First-principles data

CuAgRh4 [No. 38] (keeping the Co4AgCu lattice) was studied in HSE06 hybrid DFT, where its density of states N(E) averaged over approximately EF ± 0.2 eV equals 0.877 states/eV per atom.
Within DFT-LDA, Zn5Pd4Ru [No. 123] (remark: doubtful) is found to have a density of states N(E) averaged over approximately EF ± 0.2 eV of 0.491 states/eV per atom.
Within MS-B86bl, V4Ti3Nb2 [No. 164] ((0001) biaxial strain, ε = +1%) is found to have a density of states N(E) averaged over approximately EF ± 0.2 eV of 1.171 states/eV per atom.
Within r2SCAN meta-GGA, trinickel silicide [No. 221] ((110) biaxial strain, ε = -2%) is found to have a density of states N(E) averaged over approximately EF ± 0.2 eV of 0.528 states/eV per atom, a Fermi velocity averaged over the Fermi surface of 1.632 10⁵ m/s, a strain energy of 12.30 meV per atom and an average in-plane normal stress (+ tensile, − compressive) of -9.654 GPa.
Within PBEsol+SOC, Au2Ta [No. 71] is found to have a density of states N(E) averaged over approximately EF ± 0.2 eV of 0.458 states/eV per atom.
Within r2SCAN meta-GGA, Al2NbZr3C2 [No. 156] ((0001) biaxial strain, ε = +1%) is found to have a density of states N(E) averaged over approximately EF ± 0.2 eV of 0.363 states/eV per atom, a strain energy of 2.664 meV per atom and an average in-plane normal stress (+ tensile, − compressive) of 2.699 GPa.
Within r2SCAN meta-GGA, TaCs2Br6 [No. 164] is found to have a density of states N(E) averaged over approximately EF ± 0.2 eV of 1.130 states/eV per atom.
Zn3Co2Cr [No. 65] was studied in DFT (PBEsol), where its density of states N(E) averaged over approximately EF ± 0.2 eV equals 0.997 states/eV per atom, its spin polarization near the Fermi level equals -30.34 % and its max. atomic spin moment ms equals 2.401 Bohr magnetons.